Calculated properties

Task: estimate the ωB97M-V/SMD//B3LYP-D4 result for the solution-phase reaction H3PO4 + InCl2(SbH2)(H2O) → P(O)(OH)2(OInCl2(H2O)) + SbH3 (solvent: water) (undissociated molecules at 1 mol/L in pure water, no explicit solvent) (remark: checked against only a few measurements).
Answer: ΔrG(25 °C) 25.7 kJ/mol and ΔrE (electronic) 23.6 kJ/mol